With GGA-PBEsol, we obtain for B2 RhAl (Pm-3m) (+2% uniaxial strain along [110], other dimensions held) a lowest optical phonon at the zone centre (negative if imaginary) of 261.6 cm⁻¹.